Simulation summary

Compound  Space group  Case  Theory  Remark  Result  experiment
In4Sn  C2/m  (010) surface, 7.1 Å film  DFT-LDA  -  density of states within about 0.2 eV of the Fermi level 0.596 states/eV per atom  -
WMoO2S2  P-6m2  neutral W vacancy, 24-atom cell, from the pure elements  vdW-DF-C09  doubtful: it includes the strain energy of another functional's geometry  formation energy 5.66 eV  -
ZnGaPS  R3m  (11-20) surface, 3.8 Å film  PET-MAD-S 1.6+D3(BJ) (machine-learned potential)  -  surface energy 0.73 J/m²  -
Ge$_2$Sc$_2$Se$_5$  P-3m1  two-dimensional (2D) nanosheet, 1-layer slab  rev-vdW-DF2  -  formation energy -1.00 eV per atom  -
cadmium tin oxide (CdSn$_5$O$_6$)  Pmm2  nitrogen at the oxygen position (N$_\text{O}$) (site 2 of 4), with 16.7% nitrogen  rVV10  -  density of states within about 0.4 eV of the Fermi level 0.182 states/eV per atom  -
ordered Na$_{1.5}$Li$_{0.5}$O  Pn-3m  -  PBEsol+D3(BJ)  -  volume 12.3 Å³ per atom  -
Ga$_5$AlAs$_4$Sb$_2$  P1  cadmium at the gallium position (Cd$_\text{Ga}$) (site 3 of 5), 1/10 substitution  DFT (PBEsol)  doubtful  substitution energy 0.93 eV  -
gallium phosphide (GaP)  R-3m  (11-20) facet, d$_{slab}$ = 5.8 Å  PBE0@PBE  -  ionization energy 5.68 eV  GaP (F-43m): ionisation energy = 5.86 eV
Hf$_2$CN(110)  P4/mmm  d$_{slab}$ = 9.1 Å  DFT (PBEsol)  -  density of states within about 0.2 eV of the Fermi level 0.184 states/eV per atom  -
ordered Hf$_{0.5}$Ti$_{1.5}$N  Amm2  tin at the titanium position (Sn$_\text{Ti}$) (site 2 of 2), with 8.33% tin  LAK  -  density of states within about 0.4 eV of the Fermi level 0.461 states/eV per atom  -
Ge3Si2C3  P3m1  neutral O interstitial, 32-atom cell  DFT (PBEsol)  -  density of states within about 0.4 eV of the Fermi level 0.121 states/eV per atom  -
sodium strontium indium phosphide (NaSrIn$_3$P$_4$)  P-43m  neutral indium self-interstitial (In$_\text{i}$), supercell size: 36 atoms, reference: pure elements  PBEsol+D3  doubtful: it includes the strain energy of another functional's geometry  formation energy 0.40 eV  -
TaNbN2  P31m  neutral Nb vacancy (6-fold site), 36-atom cell  DFT (PBE)  -  mean outward shift of the defect site's first shell of neighbours 0.062 Å; largest shift of a host atom 0.109 Å  -
molybdenum germanide (Mo$_5$Ge$_3$)  I4/mcm  arsenic at the germanium position (As$_\text{Ge}$) (next to 2 Ge and 8 Mo), with 8.33% arsenic  DFT-LDA  -  density of states within about 0.4 eV of the Fermi level 0.644 states/eV per atom  -
lead telluride (PbTe)  -  (001)-oriented slab, around 10 Å in thickness  DFT-LDA  -  electron affinity 4.05 eV  -
CoNi$_4$ intermetallic  C2/m  -  PET-OMat-S (machine-learned potential)  -  lowest optical phonon at the zone centre (negative if imaginary) 159.8 cm⁻¹  -